formula	system	functional	remark	result
the reaction N2H4* → NH2NH* + H* on Mo(110) precovered with 12.5 NH per nm²	1.12 nm² cell	RPBE//rev-vdW-DF2	the barrier may be too high, as the path starts above the reactants' lowest state; any barrier to entering the layer is left out	transition-state energy referenced to the vapour-phase reactant 1.50 eV
O3 adsorbed on amorphous SiO2 with 4.1 OH per nm²	coverage 0.69 per nm², intact	RPBE-D3//r²SCAN+rVV10	the same calculation in r2SCAN+rVV10 missed its lab check; one small patch, and a learned potential made the glass; the surface is metastable, as it has a lower form	ΔE_ads (negative means binding) -0.28 eV
gas-phase reaction Rh(hfac)(CO)2 + H2 → RhH(CO)2 + Hhfac	hfac: hexafluoroacetylacetonato	r²SCAN-D4//PBE0-D3(BJ)	not checked against measurements; the saddle lies below the separated products; oxidative addition wasn't searched	one-step enthalpic barrier at 298 K, measured from the isolated reactants 100.9 kJ mol⁻¹
O at the Σ3 (112)[1-10] symmetric tilt grain boundary in fcc Cu	interstitial, 1.6 solute atoms per nm²	r²SCAN + Landauer transport	this method missed its lab check on pure metals' clean boundaries; may not be converged	ΔRA relative to the clean boundary 0.245 fΩ m²; resistance-area product 0.350 fΩ m²; electron reflection coefficient R (mean) 28.3 %; area-normalized Landauer conductance 0.8082 ×10¹⁵ S/m²